Crystal  Case  Functional  Remark  Minimum bond length at the Al atom (Al–O bond) [angstrom]  Charge state of the Al atom by Bader charge partitioning [e]
aluminum on titanium's site in a stack of monoclinic HfO2(001) sandwiched between Ti3AlC(001) electrodes  first atomic layer on the electrode side of interface 1, site bound to 4 Al, 1 C and 1 O, 7.5×10¹³ defects/cm²  r²SCAN  one site in one model  1.82  1.52
Al_W in W(110)/a-HfO2/W(110) (O excess of 6.2 nm⁻²)  electrode termination layer at interface 1, bonded to 2 O and 6 W atoms, sheet density 8.8×10¹³/cm²  r²SCAN  one site in one model  1.82  1.84
Al_Ti in the TiN(001)/a-HfO2/TiN(001) stack  electrode termination layer at interface 1, bonded to 5 N and 1 O atoms, sheet density 8.6×10¹³/cm²  r²SCAN  one site in one model  1.86  2.55